Calculated properties

Ru (0001), bare, reaction Hf(NMe2)4 → C8H23HfN4* + H* (by C-H scission; Hf(NMe2)4 = tetrakis(dimethylamido)hafnium) at a full inhibitor layer of phenol (bound by phenol → C6H5O* + ½ H2; 2.5 per nm²), A = 1.57 nm², P = 10 Pa; transition-state theory on optB88-vdW//r2SCAN+rVV10 (remark: not checked against measurements; with estimated vibrations); Arrhenius activation energy referenced to the adsorbed state at 250 °C 0.74 eV; log10(k/s⁻¹) from the adsorbed state at 250 °C 1.5; log10 of the reverse rate constant in s⁻¹ at 250 °C 5.0; log10 of the reaction probability at 250 °C -8.8
amorphous HfO2 with 6.7 OH per nm², reaction O-H* + GaCl3 → O-GaCl2* + HCl at a full inhibitor layer of aniline (bound by aniline + OH* → C6H6N* + H2O; 4.2 per nm²), less one molecule per cell,, 1.19 nm² cell, gas at 10 Pa; transition-state theory on HSE06-D3(BJ)//r2SCAN+rVV10 (remark: not checked against measurements; one patch of a glass that a learned potential made; with estimated vibrations); Arrhenius activation energy referenced to the adsorbed state at 250 °C 0.58 eV; log10(k/s⁻¹) from the adsorbed state at 250 °C 7.5; log10 of the reverse rate constant in s⁻¹ at 250 °C 8.1; E_a for desorption of the gaseous product (Arrhenius, 250 °C) 0.34 eV; log10 k in s⁻¹ for the product desorption step at 250 °C 12.8; log10 of the reaction probability at 250 °C 0.0
methylated amorphous SiO2 with 2.8 Si-CH3/nm² and 1.4 OH/nm² (model of SiOCH), reaction O-H* + Cu(dmap)2 → O-Cu(dmap)* + Hdmap (Cu(dmap)2 = bis(1-dimethylamino-2-propoxo)copper) at a full inhibitor layer of (dimethylamino)trimethylsilane (bound by SiMe3(NMe2) + H* → SiC3H9* + C2H7N; 0.7 per nm²), A = 1.45 nm², P = 10 Pa; transition-state theory on optB88-vdW//r2SCAN+rVV10 (remark: not checked against measurements; one patch of a glass that a learned potential made; the slab may have a lower form; with estimated vibrations); Arrhenius activation energy referenced to the adsorbed state at 250 °C 0.59 eV; log10(k/s⁻¹) from the adsorbed state at 250 °C 6.7; log10 of the reverse rate constant in s⁻¹ at 250 °C 10.9; E_a for desorption of the gaseous product (Arrhenius, 250 °C) 1.09 eV; log10 k in s⁻¹ for the product desorption step at 250 °C 8.8; log10 of the reaction probability at 250 °C -3.9
Cu (111), bare, reaction Ru(tmm)(CO)3 → Ru(tmm)(CO)2* + CO* (Ru(tmm)(CO)3 = tricarbonyl(trimethylenemethane)ruthenium) at a full inhibitor layer of isopropanol (bound by iPrOH → C3H7O* + ½ H2; 3.4 per nm²), less one molecule per cell,, A = 1.48 nm², P = 10 Pa; transition-state theory on rev-vdW-DF2//r2SCAN+rVV10 (remark: not checked against measurements; from a constrained structure, not a true saddle; the inhibitors move aside, over an unknown barrier; the top may be a constrained point on the way into the layer; with estimated vibrations); Arrhenius activation energy referenced to the adsorbed state at 250 °C 0.38 eV; log10(k/s⁻¹) from the adsorbed state at 250 °C 8.9; log10 of the reverse rate constant in s⁻¹ at 250 °C 3.9; log10(forward TOF / s⁻¹) at 250 °C, without the back reaction -6.6